First-principles data

amorphous HfO2 with 6.7 OH per nm², recoil ejection of Hf(OH) from the surface, kick along the outward normal to the group Hf(OH) as a whole, which has 6 Hf-O bonds to the surface and whose Hf lies 2.22 Å below the highest atom, 1.19 nm² cell at 0 K; r²SCAN molecular dynamics (remark: not checked against measurements; a learned potential made the glass); outward kinetic energy left to the Hf(OH)5 once it has escaped (estimated after a recoil of 15.52 eV) 0.12 eV; outward kinetic energy left to the Hf(OH)5 once it has escaped (estimated after a recoil of 17.12 eV) 2.15 eV; outward kinetic energy left to the Hf(OH)5 once it has escaped (estimated after a recoil of 28.54 eV) 12.18 eV